Relaxed structures from a DFT study of the reaction O-H* + GaMe2Cl → O-GaMeCl* + CH4 (first ligand exchange) on hydroxylated β-Ga2O3(010), with 5.8 terminal OH and 5.8 bridging OH per nm²

They can include metastable forms and reference structures, such as a clean host or a free molecule. Learned potentials proposed many of the starting structures, and made any amorphous part.

A slab (C2ClGa49H38O88), relaxed in r2SCAN+rVV10 with the first 64 atoms held:
178
Lattice="11.595 0 0 -2.9132 11.8541 0 0 0 27.5" pbc="T T F"
H 0.086 2.013 6
H 5.876 2.017 6.003
H 3.481 5.823 6.08
H 9.279 5.826 6.08
H 0.776 6.104 6.14
H 6.575 6.106 6.142
H 3.143 9.469 6.338
H 8.938 9.467 6.337
O 2.661 6.245 6.365
O 8.458 6.245 6.366
O -0.102 5.953 6.536
O 5.697 5.956 6.537
O 2.764 10.25 6.752
O 8.56 10.249 6.751
O -0.211 1.915 6.909
O 5.583 1.913 6.912
H -0.789 7.461 7.334
H 5.008 7.463 7.335
H 4.661 0.448 7.402
H 10.461 0.448 7.402
H -1.98 11.414 7.382
H 3.818 11.414 7.382
H 4.384 3.201 7.571
H 10.173 3.206 7.567
Ga 0.117 4.928 8.009
Ga 5.914 4.929 8.009
Ga 2.827 6.977 7.999
Ga 8.624 6.977 8
O 1.466 0.061 8.066
O 7.263 0.061 8.067
O -1.32 7.886 8.054
O 4.477 7.888 8.054
O 1.3 11.826 8.139
O 7.098 11.827 8.137
O 1.547 3.789 8.156
O 7.344 3.789 8.156
O 4.306 3.982 8.152
O 10.102 3.982 8.155
O 1.374 8.075 8.207
O 7.172 8.075 8.207
Ga 1.709 9.922 8.244
Ga 7.506 9.922 8.243
Ga 1.116 1.959 8.26
Ga 6.912 1.959 8.261
Ga 2.921 4.041 9.534
Ga 8.717 4.042 9.535
Ga 4.236 1.048 9.645
Ga 10.034 1.049 9.644
O 2.686 2.036 9.598
O 8.483 2.036 9.598
O 0.06 5.902 9.586
O 5.857 5.903 9.587
O 2.857 5.961 9.554
O 8.654 5.961 9.555
Ga -0.029 7.827 9.558
Ga 5.768 7.827 9.558
O 0.17 9.835 9.603
O 5.967 9.835 9.604
Ga -1.381 10.825 9.586
Ga 4.416 10.825 9.586
O 2.834 9.941 9.747
O 8.632 9.941 9.747
O 0.026 1.931 9.768
O 5.823 1.93 9.769
O -1.292 7.877 11.038
O 4.508 7.878 11.042
O 1.543 3.849 11.133
O 7.337 3.849 11.136
O 4.147 3.983 11.059
O 9.945 3.978 11.055
Ga -0.035 4.834 11.068
Ga 5.759 4.842 11.076
Ga 2.902 7.002 11.068
Ga 8.694 7.005 11.067
O 1.332 8.008 11.134
O 7.126 8.014 11.137
O 4.277 0.048 11.188
O 10.071 0.051 11.189
Ga 1.33 1.874 11.215
Ga 7.121 1.874 11.225
Ga 1.551 9.992 11.212
Ga 7.343 9.994 11.211
O -1.403 11.816 11.153
O 4.395 11.82 11.158
O 2.777 2.062 12.647
Ga 2.986 4.047 12.586
Ga 8.773 4.048 12.568
O 0.039 5.887 12.577
O 5.837 5.895 12.584
O 2.805 5.963 12.586
O 8.599 5.96 12.581
Ga -0.114 7.806 12.555
Ga 5.676 7.818 12.567
O 0.096 9.789 12.634
O 5.888 9.808 12.648
Ga 4.355 1.067 12.73
Ga 10.148 1.07 12.729
O 0.166 1.94 12.739
O 8.57 2.071 12.672
O 2.718 9.934 12.739
O 8.502 9.934 12.74
Ga -1.474 10.794 12.694
Ga 4.321 10.822 12.716
O 5.966 1.936 12.751
O 10.053 4.033 14.039
O -1.408 7.821 14.002
O 4.381 7.844 14.016
O 4.238 4.049 14.062
Ga 0.064 4.861 14.094
Ga 5.844 4.893 14.114
Ga 2.803 6.961 14.121
Ga 8.581 6.971 14.113
O 7.03 7.954 14.148
O 4.288 0.019 14.237
Ga 1.429 1.876 14.227
O 1.629 3.91 14.181
O 7.409 3.911 14.2
O 1.253 7.956 14.156
Ga 1.458 9.957 14.226
Ga 7.236 9.968 14.228
O -1.427 11.812 14.232
O 10.072 0.05 14.256
Ga 7.209 1.902 14.275
O 4.371 11.837 14.268
Ga 8.952 4.013 15.548
Ga -0.317 7.877 15.51
Ga 5.482 7.855 15.535
O 0.053 2 15.627
O 2.81 2.11 15.566
Ga 3.137 3.966 15.607
O 0.133 5.945 15.637
O 8.642 5.92 15.649
O 5.89 5.97 15.628
O 0.042 9.708 15.566
O 5.836 9.693 15.585
O 5.833 1.961 15.664
O 8.606 2.178 15.66
O 2.767 5.924 15.706
O 2.746 9.902 15.747
O 8.541 9.884 15.721
Ga 4.233 0.998 15.81
Ga 10.046 1.051 15.824
Ga -1.41 10.809 15.788
Ga 4.399 10.81 15.817
H 1.05 5.859 15.988
H 5.72 2.764 16.212
H 5.426 5.474 16.349
H 9.139 6.439 16.347
H 0.458 2.36 16.439
H 3.326 6.445 16.376
H 8.008 10.318 16.435
H 2.208 10.331 16.46
H -0.968 4.99 16.791
O 4.554 4.051 16.852
O 4.37 7.524 16.993
O -1.378 7.551 16.988
O 10.079 4.231 17.079
O 7.362 11.799 17.234
O 1.527 11.815 17.272
H -1.766 8.336 17.385
H 3.968 8.3 17.393
O -1.249 11.549 17.417
O 4.594 11.555 17.44
H 0.816 0.016 17.748
H 6.693 0.125 17.739
H 0.653 11.679 17.681
H 6.5 11.672 17.669
H 4.246 4.013 17.763
Cl 1.482 3.759 17.854
Ga -0.711 3.939 18.856
H -0.385 6.456 19
H 9.358 1.927 19.126
H 11.037 1.412 19.272
C 10.335 2.201 19.53
C -0.623 5.676 19.722
H 10.015 5.921 20.188
H 0.143 5.661 20.499
H 10.255 2.253 20.617

A slab (C2ClGa49H38O88), relaxed in r2SCAN+rVV10 with the first 64 atoms held:
178
Lattice="11.595 0 0 -2.9132 11.8541 0 0 0 27.5" pbc="T T F"
H 0.086 2.013 6
H 5.876 2.017 6.003
H 3.481 5.823 6.08
H 9.279 5.826 6.08
H 0.776 6.104 6.14
H 6.575 6.106 6.142
H 3.143 9.469 6.338
H 8.938 9.467 6.337
O 2.661 6.245 6.365
O 8.458 6.245 6.366
O -0.102 5.953 6.536
O 5.697 5.956 6.537
O 2.764 10.25 6.752
O 8.56 10.249 6.751
O -0.211 1.915 6.909
O 5.583 1.913 6.912
H -0.789 7.461 7.334
H 5.008 7.463 7.335
H 4.661 0.448 7.402
H 10.461 0.448 7.402
H -1.98 11.414 7.382
H 3.818 11.414 7.382
H 4.384 3.201 7.571
H 10.173 3.206 7.567
Ga 0.117 4.928 8.009
Ga 5.914 4.929 8.009
Ga 2.827 6.977 7.999
Ga 8.624 6.977 8
O 1.466 0.061 8.066
O 7.263 0.061 8.067
O -1.32 7.886 8.054
O 4.477 7.888 8.054
O 1.3 11.826 8.139
O 7.098 11.827 8.137
O 1.547 3.789 8.156
O 7.344 3.789 8.156
O 4.306 3.982 8.152
O 10.102 3.982 8.155
O 1.374 8.075 8.207
O 7.172 8.075 8.207
Ga 1.709 9.922 8.244
Ga 7.506 9.922 8.243
Ga 1.116 1.959 8.26
Ga 6.912 1.959 8.261
Ga 2.921 4.041 9.534
Ga 8.717 4.042 9.535
Ga 4.236 1.048 9.645
Ga 10.034 1.049 9.644
O 2.686 2.036 9.598
O 8.483 2.036 9.598
O 0.06 5.902 9.586
O 5.857 5.903 9.587
O 2.857 5.961 9.554
O 8.654 5.961 9.555
Ga -0.029 7.827 9.558
Ga 5.768 7.827 9.558
O 0.17 9.835 9.603
O 5.967 9.835 9.604
Ga -1.381 10.825 9.586
Ga 4.416 10.825 9.586
O 2.834 9.941 9.747
O 8.632 9.941 9.747
O 0.026 1.931 9.768
O 5.823 1.93 9.769
O -1.291 7.871 11.041
O 4.508 7.88 11.041
O 1.543 3.852 11.131
O 7.339 3.852 11.137
O 4.146 3.982 11.057
O 9.945 3.982 11.06
Ga -0.035 4.84 11.073
Ga 5.76 4.839 11.073
Ga 2.901 7.003 11.07
Ga 8.696 6.997 11.078
O 1.33 8.008 11.135
O 7.128 8.008 11.139
O 4.276 0.05 11.187
O 10.072 0.046 11.183
Ga 1.33 1.876 11.214
Ga 7.126 1.874 11.22
Ga 1.548 9.992 11.211
Ga 7.347 9.987 11.209
O -1.405 11.818 11.153
O 4.398 11.818 11.156
O 2.773 2.062 12.649
Ga 8.778 4.046 12.577
Ga 2.982 4.053 12.579
O 0.032 5.883 12.589
O 5.838 5.895 12.58
O 2.808 5.969 12.591
O 8.607 5.958 12.602
Ga -0.115 7.807 12.561
Ga 5.675 7.813 12.567
O 0.095 9.796 12.633
O 5.892 9.798 12.644
Ga 4.353 1.07 12.728
Ga 10.147 1.073 12.715
O 0.162 1.944 12.737
O 5.966 1.937 12.743
O 8.569 2.07 12.658
O 2.714 9.936 12.736
O 8.509 9.927 12.735
Ga -1.475 10.799 12.697
Ga 4.323 10.81 12.707
O 4.249 4.025 14.044
O -1.401 7.84 14.011
O 4.391 7.847 14.022
O 10.048 4.014 14.067
Ga 0.061 4.857 14.107
Ga 5.84 4.893 14.107
Ga 2.801 6.968 14.133
Ga 8.605 6.963 14.144
O 4.279 0.034 14.242
O 10.081 0.033 14.229
Ga 1.426 1.887 14.226
O 1.631 3.911 14.169
O 7.407 3.916 14.202
O 7.047 7.944 14.162
O 1.253 7.966 14.153
Ga 1.455 9.969 14.222
Ga 7.244 9.956 14.219
O -1.432 11.822 14.236
Ga 7.197 1.889 14.26
O 4.364 11.824 14.256
Ga 8.913 4.021 15.549
Ga -0.289 7.881 15.513
Ga 5.504 7.855 15.536
O 0.029 2.023 15.617
O 2.781 2.134 15.601
O 8.594 2.139 15.596
Ga 3.14 3.993 15.58
O 0.047 5.956 15.6
O 5.91 5.959 15.624
O 0.05 9.724 15.567
O 5.849 9.703 15.581
O 5.822 1.967 15.657
O 2.823 5.922 15.682
O 8.694 5.918 15.69
O 2.747 9.897 15.737
O 8.543 9.893 15.722
Ga 4.215 1.019 15.814
Ga 10.041 1.032 15.78
Ga -1.406 10.815 15.792
Ga 4.398 10.803 15.806
H 5.714 2.77 16.205
H 5.445 5.476 16.349
H 0.567 5.606 16.346
H 0.436 2.342 16.441
H 3.359 6.42 16.367
H 9.228 6.421 16.372
H 8.006 10.293 16.443
H 2.21 10.313 16.455
O 4.53 4.041 16.86
O 4.447 7.534 17.025
O -1.346 7.598 17
O 10.245 0.019 17.264
O 1.522 11.836 17.276
O 9.475 3.868 17.389
H -1.717 8.389 17.401
O -1.27 11.568 17.418
O 4.575 11.555 17.431
H 4.088 8.315 17.457
H 9.08 3.016 17.622
H 6.659 0.096 17.728
H 0.655 11.691 17.692
H 6.451 11.712 17.651
H 0.785 0.002 17.755
Cl 1.237 4.033 17.756
H 4.221 4.024 17.771
Ga -0.849 4.128 18.92
H -0.651 6.668 18.956
H 10.705 1.561 19.063
C -0.95 5.908 19.673
C 10.618 2.381 19.778
H 9.623 6.119 19.995
H 9.667 2.278 20.305
H -0.176 2.28 20.512
H -0.298 5.951 20.548

A slab (C2ClGa49H38O88), relaxed in r2SCAN+rVV10 with the first 64 atoms held:
178
Lattice="11.595 0 0 -2.9132 11.8541 0 0 0 27.5" pbc="T T F"
H 0.086 2.013 6
H 5.876 2.017 6.003
H 3.481 5.823 6.08
H 9.279 5.826 6.08
H 0.776 6.104 6.14
H 6.575 6.106 6.142
H 3.143 9.469 6.338
H 8.938 9.467 6.337
O 2.661 6.245 6.365
O 8.458 6.245 6.366
O -0.102 5.953 6.536
O 5.697 5.956 6.537
O 2.764 10.25 6.752
O 8.56 10.249 6.751
O -0.211 1.915 6.909
O 5.583 1.913 6.912
H -0.789 7.461 7.334
H 5.008 7.463 7.335
H 4.661 0.448 7.402
H 10.461 0.448 7.402
H -1.98 11.414 7.382
H 3.818 11.414 7.382
H 4.384 3.201 7.571
H 10.173 3.206 7.567
Ga 0.117 4.928 8.009
Ga 5.914 4.929 8.009
Ga 2.827 6.977 7.999
Ga 8.624 6.977 8
O 1.466 0.061 8.066
O 7.263 0.061 8.067
O -1.32 7.886 8.054
O 4.477 7.888 8.054
O 1.3 11.826 8.139
O 7.098 11.827 8.137
O 1.547 3.789 8.156
O 7.344 3.789 8.156
O 4.306 3.982 8.152
O 10.102 3.982 8.155
O 1.374 8.075 8.207
O 7.172 8.075 8.207
Ga 1.709 9.922 8.244
Ga 7.506 9.922 8.243
Ga 1.116 1.959 8.26
Ga 6.912 1.959 8.261
Ga 2.921 4.041 9.534
Ga 8.717 4.042 9.535
Ga 4.236 1.048 9.645
Ga 10.034 1.049 9.644
O 2.686 2.036 9.598
O 8.483 2.036 9.598
O 0.06 5.902 9.586
O 5.857 5.903 9.587
O 2.857 5.961 9.554
O 8.654 5.961 9.555
Ga -0.029 7.827 9.558
Ga 5.768 7.827 9.558
O 0.17 9.835 9.603
O 5.967 9.835 9.604
Ga -1.381 10.825 9.586
Ga 4.416 10.825 9.586
O 2.834 9.941 9.747
O 8.632 9.941 9.747
O 0.026 1.931 9.768
O 5.823 1.93 9.769
O -1.289 7.883 11.038
O 4.51 7.875 11.045
O 7.337 3.85 11.134
O 1.544 3.85 11.134
O 4.148 3.986 11.061
O 9.945 3.978 11.054
Ga -0.034 4.836 11.07
Ga 5.76 4.848 11.084
Ga 2.902 7.002 11.067
Ga 8.698 7.01 11.062
O 1.333 8.01 11.135
O 7.127 8.012 11.138
O 4.277 0.049 11.188
O 10.072 0.048 11.188
Ga 1.331 1.875 11.217
Ga 7.122 1.875 11.217
Ga 1.547 9.992 11.211
Ga 7.343 9.99 11.214
O -1.406 11.817 11.153
O 4.395 11.82 11.154
O 2.778 2.064 12.648
Ga 2.987 4.049 12.588
Ga 8.773 4.056 12.565
O 0.037 5.89 12.579
O 5.841 5.889 12.602
O 2.804 5.965 12.586
O 8.605 5.968 12.576
Ga -0.114 7.811 12.558
Ga 5.677 7.81 12.573
O 0.094 9.8 12.636
O 5.892 9.8 12.647
Ga 4.351 1.064 12.73
Ga 10.155 1.066 12.728
O 0.169 1.939 12.741
O 5.964 1.936 12.747
O 8.575 2.066 12.663
O 2.711 9.939 12.74
O 8.499 9.936 12.747
Ga -1.479 10.799 12.698
Ga 4.324 10.806 12.702
O 10.054 4.028 14.036
O -1.413 7.836 14.001
O 4.379 7.847 14.017
O 4.243 4.042 14.063
Ga 0.062 4.863 14.096
Ga 5.851 4.88 14.14
Ga 2.794 6.975 14.113
Ga 8.579 6.979 14.106
O 1.243 7.968 14.149
Ga 1.433 1.884 14.235
Ga 7.235 1.888 14.229
O 1.628 3.91 14.186
O 7.426 3.915 14.172
O 7.025 7.953 14.161
Ga 1.449 9.969 14.226
Ga 7.234 9.969 14.24
O -1.421 11.819 14.234
O 4.396 11.822 14.244
O 4.296 0.039 14.254
O 10.076 0.053 14.259
Ga 8.937 4.021 15.534
Ga 5.473 7.841 15.544
Ga -0.327 7.881 15.512
O 0.056 1.995 15.632
O 5.879 1.995 15.642
O 2.821 2.125 15.575
Ga 3.155 3.979 15.605
O 0.122 5.948 15.636
O 8.628 5.928 15.637
O 0.044 9.713 15.574
O 5.832 9.688 15.597
O 8.591 2.178 15.658
O 2.726 5.943 15.693
O 5.859 5.946 15.659
O 2.747 9.902 15.747
O 8.545 9.905 15.733
Ga 4.263 1.045 15.821
Ga 10.044 1.062 15.822
Ga -1.403 10.824 15.795
Ga 4.4 10.815 15.803
H 1.051 5.879 15.965
H 9.124 6.442 16.34
H 0.433 2.395 16.444
H 5.358 5.451 16.369
H 3.294 6.453 16.362
H 2.207 10.341 16.45
H 8.009 10.337 16.447
H 6.349 2.05 16.485
H -0.995 4.982 16.812
O 4.404 4.177 16.959
O 4.336 7.537 16.987
O -1.39 7.551 16.987
O 10.034 4.228 17.073
O 7.339 11.801 17.228
O 4.494 0.007 17.284
H 3.9 8.323 17.33
H -1.776 8.334 17.391
O -1.18 11.56 17.418
O 4.511 11.691 17.375
H 0.942 0.146 17.75
H 0.704 11.725 17.689
H 6.493 11.696 17.692
H 3.986 4.277 17.82
H 3.633 11.802 17.766
Cl 1.33 3.604 17.973
H 9.117 1.934 18.926
Ga -0.848 3.886 18.886
H -0.374 6.379 19.075
H 10.718 1.37 19.405
C 10.011 2.192 19.5
C -0.753 5.621 19.76
H 9.854 5.934 20.101
H 9.724 2.285 20.549
H -0.093 5.566 20.628

A slab (C2ClGa49H38O88), relaxed in r2SCAN+rVV10 with the first 64 atoms held:
178
Lattice="11.595 0 0 -2.9132 11.8541 0 0 0 27.5" pbc="T T F"
H 0.086 2.013 6
H 5.876 2.017 6.003
H 3.481 5.823 6.08
H 9.279 5.826 6.08
H 0.776 6.104 6.14
H 6.575 6.106 6.142
H 3.143 9.469 6.338
H 8.938 9.467 6.337
O 2.661 6.245 6.366
O 8.458 6.245 6.366
O -0.102 5.953 6.536
O 5.697 5.956 6.538
O 2.764 10.25 6.752
O 8.56 10.249 6.75
O -0.211 1.915 6.909
O 5.583 1.913 6.912
H -0.789 7.461 7.334
H 5.008 7.463 7.335
H 4.661 0.448 7.402
H 10.461 0.448 7.402
H -1.98 11.414 7.382
H 3.818 11.414 7.382
H 4.384 3.201 7.571
H 10.173 3.206 7.567
Ga 0.117 4.928 8.009
Ga 5.914 4.929 8.009
Ga 2.827 6.977 7.999
Ga 8.624 6.977 8
O 1.466 0.061 8.066
O 7.262 0.062 8.067
O -1.32 7.886 8.054
O 4.476 7.888 8.054
O 1.3 11.826 8.138
O 7.098 11.827 8.137
O 1.547 3.789 8.156
O 7.344 3.789 8.156
O 4.306 3.982 8.152
O 10.102 3.982 8.155
O 1.374 8.075 8.206
O 7.172 8.075 8.206
Ga 1.709 9.922 8.244
Ga 7.506 9.922 8.244
Ga 1.116 1.959 8.26
Ga 6.912 1.959 8.261
Ga 2.921 4.041 9.534
Ga 8.717 4.042 9.535
Ga 4.236 1.048 9.644
Ga 10.034 1.049 9.644
O 2.686 2.036 9.598
O 8.483 2.036 9.598
O 0.06 5.902 9.586
O 5.857 5.903 9.587
O 2.857 5.961 9.554
O 8.654 5.961 9.554
Ga -0.03 7.827 9.558
Ga 5.768 7.827 9.558
O 0.17 9.834 9.603
O 5.967 9.835 9.604
Ga -1.381 10.825 9.586
Ga 4.416 10.825 9.586
O 2.834 9.941 9.747
O 8.632 9.941 9.747
O 0.026 1.931 9.768
O 5.823 1.93 9.769
O 4.153 3.985 11.049
O 9.948 3.983 11.047
O -1.289 7.881 11.04
O 1.545 3.848 11.134
O 7.337 3.857 11.128
Ga -0.033 4.838 11.069
Ga 5.762 4.854 11.086
Ga 2.903 7.002 11.07
Ga 8.695 7.01 11.069
O 4.511 7.878 11.058
O 1.333 8.011 11.138
O 7.125 8.012 11.146
O 4.39 11.818 11.15
O 4.281 0.041 11.184
O 10.068 0.047 11.187
Ga 1.329 1.869 11.218
Ga 7.125 1.877 11.213
Ga 1.55 9.986 11.211
Ga 7.345 9.988 11.212
O -1.4 11.812 11.156
O 2.776 2.051 12.65
O 8.567 2.07 12.643
Ga 2.99 4.04 12.566
Ga 8.775 4.059 12.557
O 0.06 5.9 12.571
O 5.84 5.9 12.604
O 2.833 5.965 12.591
O 8.616 5.973 12.589
Ga -0.121 7.814 12.564
Ga 5.667 7.816 12.604
O 0.093 9.8 12.645
O 5.892 9.798 12.646
Ga 4.351 1.059 12.723
Ga 10.145 1.073 12.725
O 0.172 1.917 12.738
O 5.953 1.944 12.733
O 2.712 9.922 12.749
O 8.501 9.941 12.746
Ga -1.481 10.808 12.709
Ga 4.321 10.802 12.691
O 4.283 3.974 14.013
O 10.083 4.007 13.994
O -1.407 7.851 14.012
Ga 0.081 4.885 14.09
Ga 5.852 4.89 14.136
Ga 2.835 6.989 14.116
Ga 8.603 6.967 14.136
O 4.431 7.853 14.1
O 4.291 0.022 14.245
O 10.067 0.048 14.249
Ga 1.419 1.885 14.248
Ga 7.204 1.921 14.218
O 1.628 3.886 14.166
O 7.424 3.924 14.155
O 1.26 7.956 14.165
O 7.048 7.95 14.193
Ga 1.432 9.948 14.226
Ga 7.231 9.978 14.229
O 4.361 11.846 14.212
O -1.424 11.821 14.259
Ga 3.176 3.984 15.524
Ga 8.992 3.999 15.506
Ga -0.311 7.849 15.536
O 0.042 1.967 15.644
O 2.815 2.138 15.618
O 8.578 2.165 15.6
O 0.081 5.95 15.605
O 2.778 5.876 15.605
Ga 5.613 7.854 15.641
O 0.045 9.695 15.586
O 5.812 9.746 15.567
O 5.886 1.98 15.725
O 5.786 5.919 15.675
O 8.628 5.882 15.659
O 8.549 9.895 15.707
Ga 4.257 1.032 15.799
Ga 10.019 1.043 15.812
O 2.742 9.906 15.804
Ga -1.404 10.805 15.811
Ga 4.387 10.852 15.762
H -0.007 2.739 16.235
H -0.384 5.465 16.328
H 3.234 6.323 16.348
H 6.457 1.595 16.43
H 5.3 5.403 16.379
H 9.136 6.389 16.361
H 8.015 10.171 16.481
H 2.183 10.396 16.467
H 3.499 8.478 16.762
O 10.309 4.034 16.861
O 4.2 4.306 17.032
O -1.365 7.503 17.016
O 4.14 7.771 16.972
O 7.296 0.094 17.219
O 10.213 0.051 17.305
O 1.508 11.83 17.268
H -1.814 8.252 17.42
O -1.231 11.525 17.446
H 4.54 3.534 17.491
H 0.616 11.691 17.642
H 0.87 0.102 17.741
H 6.434 11.791 17.722
H 10.006 4.073 17.772
Cl 6.991 7.883 17.758
H 3.615 11.757 17.774
Ga 4.886 7.832 18.811
H 5.051 10.372 19.087
H 5.389 5.363 19.178
H 3.398 9.817 19.398
C 4.456 9.586 19.549
H 3.709 5.712 19.584
C 4.731 6.087 19.655
H 4.643 9.597 20.624
H 4.999 6.167 20.71

A slab (CClGa49H34O88), relaxed in r2SCAN+rVV10 with the first 64 atoms held:
173
Lattice="11.595 0 0 -2.9132 11.8541 0 0 0 27.5" pbc="T T F"
H 0.086 2.013 6
H 5.876 2.017 6.003
H 3.481 5.823 6.08
H 9.279 5.826 6.08
H 0.776 6.104 6.14
H 6.575 6.106 6.142
H 3.143 9.469 6.338
H 8.938 9.467 6.337
O 2.661 6.245 6.365
O 8.458 6.245 6.366
O -0.102 5.953 6.536
O 5.697 5.956 6.537
O 2.764 10.25 6.752
O 8.56 10.249 6.751
O -0.211 1.915 6.909
O 5.583 1.913 6.912
H -0.789 7.461 7.334
H 5.008 7.463 7.335
H 4.661 0.448 7.402
H 10.461 0.448 7.402
H -1.98 11.414 7.382
H 3.818 11.414 7.382
H 4.384 3.201 7.571
H 10.173 3.206 7.567
Ga 0.117 4.928 8.009
Ga 5.914 4.929 8.009
Ga 2.827 6.977 7.999
Ga 8.624 6.977 8
O 1.466 0.061 8.066
O 7.263 0.061 8.067
O -1.32 7.886 8.054
O 4.477 7.888 8.054
O 1.3 11.826 8.139
O 7.098 11.827 8.137
O 1.547 3.789 8.156
O 7.344 3.789 8.156
O 4.306 3.982 8.152
O 10.102 3.982 8.155
O 1.374 8.075 8.207
O 7.172 8.075 8.207
Ga 1.709 9.922 8.244
Ga 7.506 9.922 8.243
Ga 1.116 1.959 8.26
Ga 6.912 1.959 8.261
Ga 2.921 4.041 9.534
Ga 8.717 4.042 9.535
Ga 4.236 1.048 9.645
Ga 10.034 1.049 9.644
O 2.686 2.036 9.598
O 8.483 2.036 9.598
O 0.06 5.902 9.586
O 5.857 5.903 9.587
O 2.857 5.961 9.554
O 8.654 5.961 9.555
Ga -0.029 7.827 9.558
Ga 5.768 7.827 9.558
O 0.17 9.835 9.603
O 5.967 9.835 9.604
Ga -1.381 10.825 9.586
Ga 4.416 10.825 9.586
O 2.834 9.941 9.747
O 8.632 9.941 9.747
O 0.026 1.931 9.768
O 5.823 1.93 9.769
O -1.291 7.883 11.038
O 4.505 7.876 11.037
O 1.541 3.851 11.136
O 7.34 3.853 11.136
O 4.154 3.985 11.052
O 9.942 3.982 11.062
Ga -0.042 4.841 11.076
Ga 5.769 4.85 11.091
Ga 2.894 7.008 11.06
Ga 8.7 7.002 11.07
O 1.327 8.015 11.137
O 7.128 8.007 11.132
O 10.075 0.047 11.185
O 4.27 0.051 11.188
Ga 1.324 1.877 11.223
Ga 7.128 1.876 11.214
Ga 1.544 9.995 11.207
Ga 7.347 9.992 11.21
O -1.403 11.822 11.155
O 4.394 11.815 11.154
Ga 5.683 7.805 12.548
O 8.57 2.055 12.643
Ga 8.777 4.05 12.596
Ga 2.988 4.05 12.559
O 0.035 5.899 12.584
O 5.836 5.889 12.616
O 2.803 5.963 12.575
O 8.612 5.969 12.588
Ga -0.131 7.821 12.566
O 0.089 9.814 12.642
O 5.893 9.789 12.637
Ga 4.349 1.072 12.725
Ga 10.149 1.066 12.727
O 0.168 1.931 12.747
O 5.966 1.926 12.739
O 2.774 2.074 12.672
O 2.703 9.938 12.737
O 8.514 9.933 12.735
Ga -1.481 10.822 12.71
Ga 4.323 10.796 12.697
O 4.263 4.041 14.04
O -1.416 7.875 14.018
O 4.379 7.857 14.001
O 10.029 4.022 14.066
Ga 0.021 4.891 14.111
Ga 2.783 6.994 14.087
Ga 8.612 6.957 14.132
O 7.054 7.95 14.141
O 1.229 7.964 14.139
O 10.082 0.008 14.23
Ga 7.233 1.879 14.219
O 1.597 3.913 14.189
O 7.425 3.913 14.173
Ga 5.873 4.896 14.174
Ga 1.433 9.971 14.215
Ga 7.256 9.951 14.223
O 4.369 11.8 14.246
O 4.272 0.049 14.255
Ga 1.402 1.901 14.271
O -1.426 11.837 14.264
Ga 3.118 4.033 15.496
Ga 5.526 7.836 15.467
Ga -0.307 7.865 15.533
O 5.84 2.02 15.611
O 8.607 2.102 15.559
Ga 8.901 3.988 15.632
O 2.804 5.931 15.62
O 0.094 5.977 15.615
O 0.056 9.711 15.591
O 5.844 9.674 15.59
O 0.045 1.944 15.673
O 2.811 2.19 15.653
O 8.665 5.938 15.68
O 5.861 5.956 15.694
O 2.746 9.86 15.708
O 8.546 9.901 15.743
Ga 10.03 0.998 15.796
Ga 4.248 1.052 15.808
Ga -1.397 10.809 15.809
Ga 4.393 10.783 15.792
H -0.114 2.772 16.183
H -0.367 5.475 16.332
H 3.253 6.434 16.337
H 6.282 2.299 16.432
H 9.182 6.445 16.368
H 2.217 10.213 16.453
H 8.006 10.326 16.456
O 10.401 4.021 16.819
O 4.476 7.483 17.021
O -1.338 7.565 17.046
O 4.091 4.263 17.164
O 4.473 0.1 17.325
O 7.303 11.81 17.263
H -1.709 8.355 17.448
O 4.506 11.51 17.434
O -1.202 11.551 17.436
Ga 5.546 5.523 17.482
Cl 7.307 3.869 17.617
H 0.914 0.164 17.712
H 10.142 3.981 17.744
H 4.308 8.188 17.653
H 6.428 11.678 17.668
H 0.676 11.771 17.693
H 3.644 11.82 17.744
H 4.088 3.502 17.753
C 5.728 6.115 19.322
H 6.517 6.865 19.385
H 4.795 6.558 19.67
H 6.001 5.276 19.959
